Calculated properties

formula, symmetry, functional, formation energy [eV/atom]
NiZn2Al, P63/mmc, OFR2, -0.3